Task: estimate the DFT (r2SCAN) result for α-iron(III) oxide [R-3c] (at 5 GPa) (remark: doubtful: the run may have ended in a false, metastable or unconverged electronic or spin state).
Answer: electronic density of states near the Fermi level (within about 0.2 eV) 0.208 states/eV per atom, spin polarization P close to the Fermi level -100 % and highest spin moment of any atom 0.972 μ_B
Measurements on Fe2O3 (α, corundum, R-3c) at ambient pressure find an ordered moment of 5 μB (for Fe).

Q: What does PBEsol+SOC give for ordered ReSnS₃.₅Se₀.₅ [P3m1]?
A: The net magnetic moment μ is 0.14 μB per atom.

Task: estimate the WC result for A15 V3Pb [Pm-3n].
Answer: electronic density of states near the Fermi level (within about 0.2 eV) 1.528 states/eV per atom

Task: estimate the vdW-DF-cx result for BaFeIrO₆ [P312] (at 1.5 GPa) (remark: doubtful).
Answer: net magnetic moment μ 0.11 μB per atom

Q: What does DFT (PBEsol) give for Ag2MnSeO6 [R3] (on the lattice of Ag2MnTeO6)?
A: The highest spin moment of any atom is 2.664 μ_B.

Task: estimate the r2SCAN+D3(BJ) result for ordered ScSbSe₁.₅Te₁.₅ [Pm] (at 1 GPa).
Answer: a-axis lattice constant 6.964 Å, unit cell dimension b 4.019 Å, cell parameter along the c axis 10.10 Å, density ρ 5.775 g/cm³, average nearest-neighbor distance 2.740 Å and shortest Te–neighbor distance in the first coordination shell 2.704 Å

Q: What does DFT (PBEsol) give for La₂FeO₄ [I4/mmm]?
A: The electronic density of states near the Fermi level (within about 0.2 eV) is 0.323 states/eV per atom, the spin polarization P close to the Fermi level is -42.25 % and the highest spin moment of any atom is 2.574 μ_B.

Q: What does hybrid DFT (HSE06) give for RaSnH₆ [R-3]?
A: The density ρ is 5.374 g/cm³, the average nearest-neighbor distance is 1.976 Å, the a-axis lattice constant is 7.254 Å, the cell parameter along the c axis is 7.134 Å and the mean first-shell distance at the H site is 1.859 Å.